4H-SiC (P63mc) with Sn on 1.56% of the C sites (7.6×10²⁰ cm⁻³), periodic array of neutral dopants, site beside 4 Si (hexagonal), at the undoped r2SCAN lattice, site symmetry 3m, no spin-orbit coupling; LAK on r2SCAN geometries (remark: not checked against measurements; another form is close in energy, and other methods may prefer it); band velocity relative to the undoped band's (corrected for the array's band folding, conduction band, at the level that one electron per dopant would reach) 0.98; spectral weight kept by the unfolded band (conduction band, at the level that one electron per dopant would reach) 95 %; share of the band on Sn (conduction band, at the level that one electron per dopant would reach) 2.9 %; share of the band on the replaced atom before doping (conduction band, at the level that one electron per dopant would reach) 0.3 %
SiGe (F-43m) with Al on 1.56% of the Ge sites (3.7×10²⁰ cm⁻³), ordered alloy, periodic array of neutral dopants, at the undoped r2SCAN lattice, no spin-orbit coupling; r2SCAN meta-GGA (remark: not checked against measurements); band velocity relative to the undoped band's (corrected for the array's band folding, at the Fermi surface) 0.98; spectral weight kept by the unfolded band (at the Fermi surface) 94 %; share of the band on Al (at the Fermi surface) 1.7 %; share of the band on the replaced atom before doping (at the Fermi surface) 0.9 %
3C-SiC (F-43m) with N on 6.25% of the C sites (3.0×10²¹ cm⁻³), periodic array of neutral dopants, at the undoped r2SCAN lattice, no spin-orbit coupling; r2SCAN meta-GGA (remark: not checked against measurements); band velocity relative to the undoped band's (corrected for the array's band folding, at the Fermi surface) 1; spectral weight kept by the unfolded band (at the Fermi surface) 96 %; share of the band on N (at the Fermi surface) 3.2 %; share of the band on the replaced atom before doping (at the Fermi surface) 1.5 %
Ge (Fd-3m) with Sb on 0.463% of the Ge sites (2.0×10²⁰ cm⁻³), periodic array of neutral dopants, at the undoped r2SCAN lattice, no spin-orbit coupling, conduction band edge taken at L; LAK on r2SCAN geometries (remark: not checked against measurements); band velocity relative to the undoped band's (corrected for the array's band folding, at the Fermi surface) 1; spectral weight kept by the unfolded band (at the Fermi surface) 99 %; share of the band on Sb (at the Fermi surface) 1.3 %; share of the band on the replaced atom before doping (at the Fermi surface) 0.5 %
B-doped Si3Ge (P-4m2, 1.5×10²¹ cm⁻³, 12.5% of Ge sites substituted), chemically ordered alloy, periodic neutral impurities, r2SCAN lattice of the undoped host, spin-orbit coupling neglected; LAK on r2SCAN geometries (remark: not checked against measurements); band velocity relative to the undoped band's (corrected for the array's band folding, at the Fermi surface) 0.99; spectral weight kept by the unfolded band (at the Fermi surface) 98 %; share of the band on B (at the Fermi surface) 3.1 %; share of the band on the replaced atom before doping (at the Fermi surface) 4.2 %
S-doped InAs (F-43m, 5.6×10²⁰ cm⁻³, 3.12% of As sites substituted), periodically repeated neutral impurity, at the pure host's r2SCAN+rVV10 lattice constants, SOC not included; HSE06 on r2SCAN geometries (remark: not checked against measurements); band velocity relative to the undoped band's (corrected for the array's band folding, at the Fermi surface) 0.98; spectral weight kept by the unfolded band (at the Fermi surface) 92 %; share of the band on S (at the Fermi surface) 1.9 %; share of the band on the replaced atom before doping (at the Fermi surface) 1.2 %